Calculated properties

* Ta2AlC (P63/mmc), Mg on Ta's site: optB86b-vdW on r²SCAN geometries (remark: not checked against measurements) defect formation energy of dissolved Mg, chemical potentials fixed by bulk Mg and bulk Ta 1.54 eV
* tetragonal Al3Ru2 (I4/mmm, #139), potassium on the ruthenium site (K_Ru): r²SCAN (remark: not checked against measurements; may not be converged with the cell's size) defect formation energy of dissolved K, chemical potentials fixed by bulk K and bulk Ru 6.93 eV
* GeSe2 in the amorphous state, one H2O molecule, at one cell's lowest site, centred 2.76 Å from the nearest atom of the undisturbed glass, closest contact H to Se 2.35 Å: r²SCAN+rVV10 (remark: not checked against measurements; a learned potential made the glass) dissolution energy (referenced to the free gas, negative if favorable) -0.66 eV, solution-energy zero-point correction ΔE_ZPE 0.07 eV
* ZrSi2 (Cmcm), La on Zr's site, rich limits set by the pure elements or spontaneous vacancies, ignoring other compounds: RPBE on r²SCAN geometries (remark: not checked against measurements) La impurity formation energy in the Zr-rich limit, referenced to bulk La 1.46 eV, La impurity formation energy in the Si-rich limit, referenced to bulk La -0.20 eV
* orthorhombic Mo2C (Pbcn, #60), B at a vacancy trap on the C sublattice, B next to 6 Mo, including the vacancy's formation, B taken from α-rhombohedral B, removed C referred to the pure element: r²SCAN+rVV10 on rescaled r²SCAN geometries (remark: not checked against measurements) E_sol (no ZPE) -0.02 eV
* hexagonal MoP (P-6m2, #187), gold on the molybdenum site (Au_Mo), rich limits set by the pure elements or spontaneous vacancies, ignoring other compounds: RPBE on r²SCAN geometries (remark: not checked against measurements) Au impurity formation energy in the Mo-rich limit, referenced to bulk Au 3.46 eV, Au impurity formation energy in the P-rich limit, referenced to bulk Au 2.21 eV
* trigonal Ta2N (P-31m, #162), cadmium on the tantalum site (Cd_Ta): r²SCAN (remark: not checked against measurements) defect formation energy of dissolved Cd, chemical potentials fixed by bulk Cd and bulk Ta 3.30 eV
* IrO2 (P42/mnm), Ge on O's site: optB86b-vdW on r²SCAN geometries (remark: not checked against measurements) heat of solution of germanium (references: bulk Ge, O2) 5.34 eV
* La2Hf2O7 in the amorphous state, one H2O molecule, at one cell's lowest site, centred 2.28 Å from the nearest atom of the undisturbed glass, closest contact H to O 1.76 Å: rev-vdW-DF2 on r²SCAN+rVV10 geometries (remark: not checked against measurements; a learned potential made the glass; bonds of the glass change; for the intact gas, which may also react with the glass; the energy may include a settling of the glass; a lower site may be missing) dissolution energy (referenced to the free gas, negative if favorable) -0.82 eV
* cubic Ni3Si (Pm-3m, #221), calcium on the nickel site (Ca_Ni): r²SCAN (remark: not checked against measurements) defect formation energy of dissolved Ca, chemical potentials fixed by bulk Ca and bulk Ni 3.28 eV
* cubic AlIr (Pm-3m, #221), chromium on the iridium site (Cr_Ir): r²SCAN (remark: not checked against measurements; the ideal crystal is unstable in this method) defect formation energy of dissolved Cr, chemical potentials fixed by bulk Cr and bulk Ir 1.60 eV
* TaC (Fm-3m), Pd on C's site, rich limits set by the pure elements or spontaneous vacancies, ignoring other compounds: RPBE on r²SCAN geometries (remark: not checked against measurements) Pd impurity formation energy in the Ta-rich limit, referenced to bulk Pd 3.52 eV, Pd impurity formation energy in the C-rich limit, referenced to bulk Pd 3.93 eV
* hexagonal TiB2 (P6/mmm, #191), calcium on the titanium site (Ca_Ti): r²SCAN (remark: not checked against measurements; may not be converged with the cell's size) defect formation energy of dissolved Ca, chemical potentials fixed by bulk Ca and bulk Ti 4.08 eV
* one additional Ge atom in an amorphous SiOₓ network with x = 1.5, charge 0, mean over cells' lowest sites: HSE06 on r²SCAN geometries (remark: not checked against measurements; the glass is a bond-switching model) incorporation energy relative to an isolated Ge atom -1.58 eV
* RhSi (Pnma), Au on Si's site: RPBE on r²SCAN geometries (remark: not checked against measurements) defect formation energy of dissolved Au, chemical potentials fixed by bulk Au and bulk Si 3.13 eV
* orthorhombic TiSi2 (Fddd, #70), antimony on the titanium site (Sb_Ti): RPBE on r²SCAN geometries (remark: not checked against measurements) defect formation energy of dissolved Sb, chemical potentials fixed by bulk Sb and bulk Ti 5.15 eV